ThTiGe3 in P63/mmc / DFT-r2SCAN / formation energy -0.69 eV atom⁻¹
orthorhombic Ge$_{2}$Sc in Cmcm / r2SCAN with the coupling to phonons / r2SCAN Sommerfeld coefficient 3.90 mJ/(mol K²)
cubic H$_{3}$RhSr in Pm$\bar{3}$m / DFT-r2SCAN / logarithmic average phonon frequency ω$_{log}$ in r2SCAN 76.5 meV / twice the first moment of the Eliashberg function α²F(ω) in r2SCAN 2178 meV²
CaLa3Sb2 in I4mm / DFT-r2SCAN / average volume per atom 32.6 Å^3/atom
AgAuS in Cmcm / DFT-r2SCAN / formation energy -0.12 eV atom⁻¹
rhombohedral F$_{4}$H$_{3}$NO$_{2}$ in R3 / BSE on r2SCAN / N K-edge XLD 23.292 Mb / BSE depth of the lowest-energy N K-edge XAS peak below the CBM 10 eV
orthorhombic Cs$_{2}$O$_{4}$W in Pnma / DFT-r2SCAN / ε$_{∞}$ 2.66 / lowest optical phonon frequency at Γ 15 cm^-1 / highest zone-centre vibrational frequency including the LO shift 938 cm^-1
Tl2WO4 in P-3m1 / DFT-r2SCAN / average volume per atom 20.0 Å^3/atom